DFT results

Formula & Space group & Case & Theory & Remark & Result \\
\hline
PbSnSeTe & P4mm & +3% uniaxial deformation along [001] & PET-MAD-S 1.6 (machine-learned potential) & - & strain energy per atom 4.951 meV/atom; uniaxial stress (tension positive) 1.469 GPa \\
Mn3Co3Ni2 & Immm & +3% biaxial strain in the (100) plane & PET-OMat-S (machine-learned potential) & - & strain energy per atom 9.385 meV/atom; mean in-plane normal stress in the tension-positive convention 4.548 GPa \\
Ni3Fe & Pmmn & -3% isotropic strain within the (001) plane & EAM (force field) & - & strain energy per atom 15.43 meV/atom; mean in-plane normal stress in the tension-positive convention -7.487 GPa \\
Ba5SnS6 & C2/m & -1.5% biaxial strain in the (100) plane & GGA-PBEsol & - & strain energy per atom 3.146 meV/atom; mean in-plane normal stress in the tension-positive convention -1.067 GPa \\
GeSb2Te4 & R3m & shear strain of +1.5% between the [1-100] and [0001] directions & rev-vdW-DF2 & - & strain energy per atom 0.292 meV/atom; shearing stress (τ) 0.204 GPa \\
Na4LiI5 & R-3m & +1% isotropic strain within the (11-20) plane & SevenNet-l3i5 (machine-learned potential) & - & strain energy per atom 0.575 meV/atom; mean in-plane normal stress in the tension-positive convention 0.273 GPa \\
CN6O & Pnma & +1.5% isotropic strain within the (001) plane & r2SCAN+D3(BJ) & doubtful: the pseudopotential, basis or grid may have caused an error & strain energy per atom -0.241 meV/atom; mean in-plane normal stress in the tension-positive convention 0.362 GPa \\
Ce2FeGe4 & Amm2 & +1% uniaxial deformation along [100] & MACE-MPA-0 (machine-learned potential) & - & strain energy per atom 0.697 meV/atom; uniaxial stress (tension positive) 1.109 GPa \\
Hg4Se3Te & R3m & (0001) biaxial strain, ε∥ = +2%, ε⊥ = 0 & r²SCAN & - & strain energy per atom 7.779 meV/atom; mean in-plane normal stress in the tension-positive convention 1.947 GPa \\
Ca3ScAu4 & P4/mmm & -3% isotropic strain within the (001) plane & GGA-PBEsol & doubtful & strain energy per atom 11.11 meV/atom \\
Zr3GeO8 & I-42m & -1.6% uniaxial deformation along [001] & GGA-PBEsol & - & strain energy per atom 2.807 meV/atom; uniaxial stress (tension positive) -5.051 GPa \\
Cs3NbO4 & Imm2 & -0.75% isotropic strain within the (001) plane & vdW-DF & - & strain energy per atom 0.490 meV/atom; mean in-plane normal stress in the tension-positive convention -0.335 GPa \\